DFT results

When Pt6ZnIn (space group P4/mmm) is calculated with r2SCAN, the average formation energy E$_{f}$ for a vacancy set is 0.92 eV.

When Ga$_{4}$V$_{2}$Hf (space group I4/mmm) is calculated with r2SCAN, the average formation energy E$_{f}$ for a vacancy set is 1.57 eV.

We ran r2SCAN on BaGe (space group Cmcm) and found that its average formation energy E$_{f}$ for a vacancy set is 1.18 eV.

When HgCa$_{3}$ (space group Pnma) is calculated with r2SCAN, the average formation energy E$_{f}$ for a vacancy set is 1.13 eV.